Simulation summary

isolated slab with 6 metal-atom layers built from bulk ferroelectric Pca21 HfO$_{2}$ in the (010) orientation, polar c axis, coverage of 2 HCl per 26 Å² on each face | HSE06 on r²SCAN+rVV10 geometries (remark: this method missed its lab check; sensitive to the arrangement of H; the k-mesh can miss a band edge) | IP (bulk VBM, average of both sides) 9.55 eV
unsupported (010) nanosheet comprising 4 cationic layers of orthorhombic Pbcn-Hf$_{0.5}$Zr$_{0.5}$O$_{2}$, 4.9 x 5.7 x 5.2 Å reference cell for hkl, interleaved Hf and Zr planes, uncovered surfaces | HSE06 on r²SCAN+rVV10 geometries (remark: not checked against measurements; the k-mesh can miss a band edge) | ionisation potential referenced to the higher of the two faces' vacuum levels 7.99 eV | ionization energy (IE) on the side with the lower vacuum energy 7.83 eV | depth of the conduction band minimum below the higher of the two surface vacuum levels 2.58 eV | electron affinity relative to the lower of the film's two vacuum levels 2.42 eV | calculated bandgap energy (counting any surface states) 5.41 eV
a free-standing (100) film of 2 cation layers cut from polar orthorhombic (Pca21) ZrO2, polar axis c, with 2 × (O replaced by 2 F) on each face per 26 Å² cell | HSE06 on r²SCAN+rVV10 geometries (remark: not checked against measurements; the k-mesh can miss a band edge) | E$_{vac}$ − E$_{VBM}$ averaged over both surfaces 10.60 eV | χ (mean of both faces) 4.46 eV | calculated bandgap energy (counting any surface states) 6.14 eV